Simulation summary

MgIrNiGa (F4̄3m) by GGA-PBEsol => ΔEf -0.38 eV atom⁻¹
MgNb₃Ir₂NiIn₂ (Amm2), lattice parameters set to MgZr₃Ir₂NiIn₂ values by HSE06 hybrid DFT => electronic DOS in a window of about ±0.2 eV centered on the Fermi energy 0.358 states/eV per atom
Cs₂Rh₂NiS₄ (Cmcm) by r2SCAN meta-GGA => maximum local spin moment 0.752 μB, energy relative to the ordered Fmmm structure -9.114 meV/atom
1T-niobium(IV) sulfide (P3̄m1) by LDA (VWN) (remark: doubtful: it includes the strain energy of another functional's geometry) => total-energy difference E − E_R3m 30.72 meV/atom
Cu₄CdHgSn₂Te₈ (Amm2), 8 GPa by PBEsol+D3(BJ) => computed bandgap energy 0.00 eV
Sr₂TaO₄ (I4/mmm), +3% strain along the [100] axis, no transverse cell relaxation by r2SCAN meta-GGA => mean distance to the closest neighbouring atom 2.153 Å, shortest O nearest-neighbour distance 2.012 Å, maximum first-shell bond length around oxygen 2.072 Å
Sc2SiS (R-3m) by SevenNet-l3i5 (machine-learned potential) => bulk modulus B 92 GPa
Ge (germanium) (P6₃/mmc) by r2SCAN meta-GGA => computed bandgap energy 0.00 eV
Hg₃Zn₃Se₅Te (P3m1) by SevenNet-l3i5 (machine-learned potential) => Voigt–Reuss–Hill shear modulus 15.16 GPa, modulus of elasticity (Hill average) 40.91 GPa, C11 64.14 GPa, C12 37.18 GPa, C13 30.52 GPa, C33 83.13 GPa
InAl₂P₂Sb (Cm) by HSE06 hybrid DFT => lowest ω_opt(Γ) (< 0 if imaginary) 72.63 cm^-1
langasite-type Ca₃Al₃Si₂NbO₁₄ by GGA-PBEsol => bulk modulus B 109 GPa
Cr₂Ru (Fd3̄m) by PBEsol+DMFT => largest long-lived d-shell local moment in the paramagnetic state 0.129 μB, largest instantaneous d-shell magnetic moment 1.925 μB, mass enhancement factor 1.236
MgLa₂N (P6₃/mmc) by GGA-PBEsol (remark: doubtful) => electronic DOS in a window of about ±0.2 eV centered on the Fermi energy 0.851 states/eV per atom
ZnHg₄Se₂Te₃ (I4̄m2) by HSE06 hybrid DFT => computed minimum direct band gap 0.234 eV
Ir2Cu (P2/m) by MACE-MPA-0 (machine-learned potential) => Voigt–Reuss–Hill shear modulus 114.5 GPa, modulus of elasticity (Hill average) 301.7 GPa, ν (Hill average) 0.318, longitudinal wave velocity of the polycrystalline aggregate 4.870 km/s, vt (polycrystal) 2.517 km/s, Debye temperature derived from elastic moduli 350.4 K
Mn₂Pt₂Ni₅ (C2/m) by MACE-MPA-0 (machine-learned potential) => lowest ω_opt(Γ) (< 0 if imaginary) 64.57 cm^-1
Ti₄FeAl₅ (P4/mmm) by r2SCAN meta-GGA => volume 15.2 Å³ per atom
B₄NP₂As (P3m1), 5 GPa by HSE06 hybrid DFT => volume 10.4 Å³ per atom
LuZrNO₂ (I2₁2₁2₁), 8 GPa by DD-r²SCANH => computed bandgap energy 3.87 eV
Cd2Zn3Se3Te2 (R3m), at 1 GPa by r2SCAN meta-GGA => electron effective mass 0.10 m₀
ThSi2-type yttrium disilicide (I4₁/amd) by r²SCAN+SOC => electronic DOS in a window of about ±0.2 eV centered on the Fermi energy 0.402 states/eV per atom
InS (P63/mmc) by DSH => computed bandgap energy 1.93 eV [lab value: InS (β, orthorhombic, Pnnm): band gap = 2.07 eV (indirect)]
Y₃CoGaS₇ (P6₃), FM state by GGA-PBEsol (remark: doubtful) => volume 19.3 Å³ per atom
WPd (P4/nmm) by MS-PBEl => ΔEf 0.12 eV atom⁻¹